Calculated properties

Au3TaSeTe3 (#160) by optB88-vdW → direction-averaged hole mass mh (harmonic mean) 0.340 m_0